According to r2SCAN+rVV10, a freestanding ZrO₂ membrane with (010) faces and 8 cation layers, derived from the polar oIII polymorph (Pca2_1) (polar axis c, in-plane lattice relaxed, with areas as cut, bare) (remark: the same calculation in HSE06 missed its lab check; the k-mesh can miss a band edge) has an ionisation energy (from the bulk band edge, mean of both faces) of 7.67 eV.

According to transition-state theory on rev-vdW-DF2//r2SCAN+rVV10, the reaction C3H9Si* + H2O → C3H10OSi + H* at a full inhibitor layer of (dimethylamino)trimethylsilane (bound by SiMe3(NMe2) + H* → SiC3H9* + C2H7N; 2.7 per nm²) on amorphous Al₂O₃ surface bearing 7.2 OH groups per nm² (1.11 nm² cell, gas at 10 Pa) (remark: r2SCAN+rVV10 missed its lab check on layers' densities and losses; a higher saddle may lie on the way; a lower path may exist; one patch of a glass that a learned potential made; the slab has a lower form; with estimated vibrations) has a log10 of the net rate per site in s⁻¹, ignoring competing reactions (150 °C) of -10.7, a log10 of the net rate per site in s⁻¹, ignoring competing reactions (250 °C) of -8.5, a log10 of the net rate per site in s⁻¹, ignoring competing reactions (350 °C) of -7.1 and a log10 of the net rate per site in s⁻¹, ignoring competing reactions (450 °C) of -6.0.

According to r2SCAN+rVV10//rev-vdW-DF2, C₂H₅* dissociation to C₂H₄* + H* over Al-precovered, Al-terminated RuAl(100) (9.3 adatoms/nm²) (1.07 nm² cell) (remark: not checked against measurements) has a reaction energy (each species adsorbed separately) of 0.34 eV.

At the BEEF-vdW on rev-vdW-DF2 geometries level, an ordered monolayer of the thiol C6H6S (R-SH → RS* + ½ H2, R = phenyl) on bare W(110) (3.54 molecules per nm², 1 per cell) (remark: this kind of calculation missed its lab check; such changes were mostly too negative) shows a change in work function on coating of -1.33 eV.

At the r2SCAN+rVV10 level, a surface Ru atom (bonded to 9 Ru, and to Cl and Si of the adsorbate; level with the adsorbate-free surface's top heavy atom) beside reacted SiCl4 (split into Cl3Si (on Ru) and Cl (on Ru)) on adsorbate-free Ru (0001) facet (coverage 0.99 per nm²) (remark: other products may be lower) shows a shortest bond length Ru-Ru of 2.59 Å, a longest bond length Ru-Ru of 2.77 Å, a bond length Ru-Cl (to the adsorbate) of 2.52 Å and a bond length Ru-Si (to the adsorbate) of 2.94 Å.

At the RPBE on r2SCAN+rVV10 geometries level, single Ni atom on freestanding graphene with a V3 defect (remark: the same calculation in r2SCAN+rVV10 missed its lab check) shows a binding energy (at its deepest site, against the free atom, positive if bound) of 5.74 eV and an energy relative to an adatom on the pristine sheet (at its deepest site) of -4.99 eV.

At the r2SCAN+rVV10 level, polar orthorhombic (Pca21) ZrO2 with Lu on 12.5% of the cation sites and compensating vacancies on 3.12% of the O sites (stress-free, one quasi-random Zr28Lu4O62 cell, single domain, axis 1 the long one and 3 along the polarization as counted from fluorite) (remark: not checked against measurements; uncertain, as one strain is very soft) shows a piezoelectric constant d31 of 2.9 pm/V, a piezoelectric constant d32 of -5.2 pm/V, a piezoelectric constant d15 of -1.5 pm/V and a piezoelectric constant d24 of 24.4 pm/V.

According to HSE06 on r2SCAN geometries, a Ga atom (bonded to 4 O; to 5 O without the defect; 2.40 Å from the defect) at an O vacancy (charge +2; the missing O was bonded to 2 In, 1 Ga and 1 Zn; nearest metals In at 2.1 Å, In at 2.3 Å, Ga at 2.4 Å, Zn at 2.9 Å and Ga at 3.3 Å) in amorphous 3:1:2 indium-gallium-zinc oxide (remark: such values missed their lab check; a learned potential made the glass; includes a lasting rearrangement of the glass) has a quadrupole coupling C_Q of ⁷¹Ga of 12.8 MHz.